{"formula": "amorphous In-Ga-Zn-O (In:Ga:Zn = 1:4:1)", "case": "O atom (bonded to 3 In and 1 Ga; 3.62 Å from the defect) at an O vacancy (charge 0; the missing O was bonded to 1 In, 2 Ga and 1 Zn; nearest metals Ga at 1.5 Å, Zn at 1.8 Å, In at 2.3 Å, Ga at 2.8 Å and Zn at 3.1 Å)", "xc": "HSE06 on r2SCAN geometries", "remark": "such values missed their lab check; a learned potential made the glass", "NQCC C_Q for ¹⁷O [MHz]": 3.60}
{"formula": "AlSb:Be (F-43m, [Be] = 1.1×10²¹ cm⁻³, 6.25% of the Al sublattice)", "case": "periodically repeated neutral impurity, at the pure host's r2SCAN+rVV10 lattice constants, SOC not included", "xc": "LAK on r2SCAN geometries", "remark": "the same calculation in HSE06 missed its lab check", "calculated band gap change of the undoped host at the same hole concentration in a jellium background [eV]": 0.028, "hole effective mass from the plasma frequency (undoped host in jellium, same p) [m_0]": 0.449, "ħω_p (unscreened, undoped host with jellium background, equal hole density) [eV]": 1.81}
{"formula": "molybdenum", "sg": "Im3̄m", "case": "freestanding 1.18-nm-thick (111)-oriented thin film, 13 atomic layers thick, top surface covered by an ordered hydrogen overlayer at 5.8 atoms nm⁻²", "xc": "r2SCAN", "remark": "this method missed its lab check on elements' work functions", "mean work function φ (upper and lower surfaces) [eV]": 4.03}
{"formula": "bare (110) surface of NiAl", "case": "ordered monolayer of the thiol C11H24OS (R-SH → RS* + ½ H2, R = 11-hydroxyundecyl), coverage 4.33 molecules nm⁻², 1 per surface cell", "xc": "optB88-vdW on rev-vdW-DF2 geometries", "remark": "not checked against measurements", "reaction energy per molecule relative to the uncoated surface and gas-phase molecules (negative = favorable) [eV]": -2.47}